First-principles data

formula; symmetry; system; measured; theory; remark; result
RuSmGe; P4/nmm; -; -; r2SCAN; -; formation energy from the elements -0.8 eV per atom
Co2HoGe2; I4/mmm; -; -; r2SCAN; -; formation energy from the elements -0.6 eV per atom
Lu3Al5O12; Ia-3d; -; -; r2SCAN; -; atomic volume 11 Å³/atom
CaBi2Te4; R-3m; -; -; r²SCAN, of the electrons alone, at long wavelengths; -; "birefringence 0.650; n 3.730"
Hf7Ca2O16; R-3; -; -; G0W0@r²SCAN; -; "hole complexity factor (G0W0) 0.9; G₀W₀ quasiparticle hole mass in the direction of smallest mass 3.14 m₀; G₀W₀ quasiparticle hole mass in the direction of largest mass 14.5 m₀; assured G₀W₀ valence-band complexity factor 0.9; assured hole density-of-states effective mass (G0W0) 3.47 m₀"
BiSc2Sb; R-3m; -; -; Meep, on r²SCAN; -; "wire-grid polarizer extinction ratio at 365 nm 31.7 dB; wire-grid transmittance T at λ = 365 nm 65 %"
CuGe12Si16P3; P1; (031) surface plane; -; r2SCAN; may be polar; surface formation energy 1.2 J/m2
Ti4TaOs; P3m1; -; -; r2SCAN; -; atomic volume 16 Å³/atom
CuHg3Se4; I-42m; -; -; PBEsol; -; "calculated density 7.81 g/cm3; energy above the lowest-energy combination of other phases 23 meV/atom; electronic density of states at the Fermi level N(EF) 0.40 per eV per atom"
SnNa2F6; P42/mnm; -; SnNa2F6 (tetragonal): density = 3.64 g/cm³; r²SCAN0; -; "theoretical Eg (direct) 9.21 eV; calculated density 3.68 g/cm3; energy above the lowest-energy combination of other phases -63 meV/atom"
Cu2AgSbS4; Pmn21; -; -; r2SCAN; -; atomic volume 21 Å³/atom
Al2W3Si4; C2; -; -; the bands' velocities (r²SCAN, with PBEsol's spin-orbit correction); -; plasma frequency (r2SCAN, with any SOC correction) 2.73 eV
Sn2Zr6O; P4/mnc; wavelength: 555, thickness: 200; -; PBEsol, from the optical spectrum; -; conduction-electron plasma energy 2.26 eV
NiAs-type TiSb; P63/mmc; -; -; r²SCAN, from the Fermi surface; -; mean plasma energy ħω_p 2.10 eV
In3AlP4; P-43m; -; -; ensemble Monte Carlo (on r²SCAN's valleys corrected by HSE06); -; "percentage fall in electron velocity from its maximum on doubling the field 30 %; maximum electron drift velocity 1.85 10⁷ cm/s; E-field to attain 90% of max. electron velocity 14 kV/cm; electron drift mobility in the field direction from Monte Carlo simulation 2200 cm2/V·s; threshold field Eth for peak electron velocity 21 kV/cm; average electron energy at 100 kV/cm 0.540 eV"
Ho2Ge2O7; Fd-3m; -; -; r2SCAN; -; "a-axis lattice thermal conductivity at 300 K (r2SCAN, phonon BTE) 5.75 W/m-K; lattice thermal cond. κ_latt ∥ b (T = 300 K, r2SCAN, Boltzmann eq.) 5.75 W/m-K; lattice thermal conductivity along the c axis at 300 K (BTE, r2SCAN) 5.75 W/m-K; thermal-conductivity-weighted median phonon mean free path at 300 K from r2SCAN BTE calculations 51.9 nm; lattice contribution to the thermal conductivity at 300 K (directional average, single isotope per element, r2SCAN + BTE) 5.77 W/m-K; 4ph scattering rate Γ_4ph normalised by the total rate for heat-carrying modes at 300 K (BTE with r2SCAN force constants) 10.0 %"
Ti3Ba2O8; P4bm; (201) surface plane; -; r2SCAN; -; surface formation energy 0.6 J/m2
Nb3P; Pm-3n; (111) surface plane; -; r2SCAN; -; work function φ 3.7 eV
LiVO(PO4)·2H2O; Cmce; -; -; r²SCAN+DMFT at 600 K with no U on the anions, paramagnetic, at long wavelengths; -; long-wavelength refractive index from DMFT 1.742
chalcopyrite MgSiAs2; I-42d; element: Mg; -; r²SCAN+rVV10, harmonic; -; single-axis r.m.s. atomic displacement √⟨u²⟩ of Mg at T = 298 K (r2SCAN meta-GGA) 0.116 Å
NaMnCl4; C2/c; -; -; Boltzmann equation in r²SCAN+rVV10; -; "off-diagonal fraction κOD/κL at 300 K (BTE, r2SCAN) 15.65 %; r2SCAN+vdW average phonon linewidth-to-frequency ratio at 300 K 5.0 %"
Cu4ScSi2; P42/mnm; -; -; r2SCAN; -; bulk modulus B0 139 GPa
GaPd2Sm; Pnma; -; -; r2SCAN; 4f levels left out; theoretical Eg 0.0 eV
In4TiMg2; Cmmm; -; -; anisotropic Eliashberg theory in PBEsol; -; critical temperature within the anisotropic Migdal–Eliashberg formalism 1.6 K